DFT results

When Al₂AgMn (P4/mmm) is calculated with r²SCAN, the net magnetization is 0.0 μB/atom.

We ran r²SCAN on Mn2CuGa (Fm-3m) and found that its net magnetization is 0.0 μB/atom.

When Mo₄VSc₂MnNi₂Li₆O₁₆ (P222) is calculated with r²SCAN+U (remark: the magnetic order is undecided), the net magnetization is 0.1 μB/atom.

When ZnBiLaO₄ (C2/c) is calculated with r²SCAN+rVV10, the net magnetization is 0.0 μB/atom.

When PbGe₂O₆ (Pbcn) is calculated with r²SCAN, the net magnetization is 0.0 μB/atom.

When Nb₂RuBa₂KO₉ (P2/m) is calculated with r²SCAN, the net magnetization is 0.0 μB/atom.

We ran r²SCAN on Nb₂Li₅O₈ (P1) (remark: the magnetic order is undecided) and found that its net magnetization is 0.1 μB/atom.

When Al₃Os₄Fe (P4/mmm) is calculated with r²SCAN, the net magnetization is 0.0 μB/atom.

We ran HSE06 on Os₂TiScBi₂KO₁₂ (R3) and found that its net magnetization is 0.0 μB/atom.

We ran r²SCAN+rVV10 on WSnO₃ (Cmcm) and found that its net magnetization is 0.0 μB/atom.

When Ba2C (P21/c) is calculated with r²SCAN, the net magnetization is 0.0 μB/atom.

When Cr₆Ti₆Ge₃SiSb₂ (P6̄) is calculated with r²SCAN, the net magnetization is 0.6 μB/atom.

When NiLa₃O₄ (P3̄m1) is calculated with r²SCAN (remark: the magnetic order is undecided), the net magnetization is 0.0 μB/atom.

When TaCoZn₃N₄ (P1̄) is calculated with r²SCAN (remark: the magnetic order is undecided), the net magnetization is 0.2 μB/atom.

When RhPdZn2 (Fm-3m) is calculated with r²SCAN, the net magnetization is 0.0 μB/atom.

When PtNiS₂ (Pm) is calculated with r²SCAN+rVV10, the net magnetization is 0.0 μB/atom.

We ran r²SCAN on Hg₂La (P6₃/mmc) and found that its net magnetization is 0.0 μB/atom.

When Ir₄ZrBi₃O₁₄ (R3̄m) is calculated with GGA-PBEsol, the net magnetization is 0.0 μB/atom.

When tetragonal barium cyanamide is calculated with r²SCAN, the net magnetization is 0.0 μB/atom.

We ran r²SCAN on Ba3NiTe4 (P21/c) and found that its net magnetization is 0.0 μB/atom.

We ran r²SCAN on VSi3C4 (P-43m) and found that its net magnetization is 0.1 μB/atom.

We ran r²SCAN on strontium peroxide (P6̄m2) and found that its net magnetization is 0.0 μB/atom.

We ran r²SCAN on Cu₂W₅V₃ (P4/nmm) (remark: the magnetic order is undecided) and found that its net magnetization is 0.0 μB/atom.

When SnPd₃O₅ (C2/c) is calculated with r²SCAN+rVV10, the net magnetization is 0.0 μB/atom.